First-principles data

| Compound | Symmetry | System | measured | Functional | Remark | Mean electron mass [electron masses] |
|---|---|---|---|---|---|---|
| CsAu | Pm-3m | -1.2% uniaxial strain along [001] | - | PBEsol | doubtful | 0.22 |
| tetragonal ordered CdS0.5Se0.5 | P-4m2 | -2.4% biaxial strain in the (001) plane, other dimensions held | - | WC | - | 0.08 |
| hexagonal lanthanum oxysulfide | P-3m1 | - | - | PW91 | - | 0.97 |
| matlockite-type CaClF | - | +1.5% biaxial strain in the (001) plane | - | PBEsol | - | 0.63 |
| trigonal ordered Hg0.5Zn0.5Te | P3m1 | - | - | rSCAN | - | 0.05 |
| zinc-blende ZnSe | F-43m | +2.25% biaxial strain in the (001) plane, other dimensions held | unstrained ZnSe (cubic, F-43m): electron mass = 0.16 m_e | PW91 | - | 0.08 |
| zinc-blende boron nitride | - | - | - | PBE | - | 0.39 |
| trigonal AlBNP | P3m1 | -1% uniaxial strain along [11-20] | - | PBE | doubtful | 0.43 |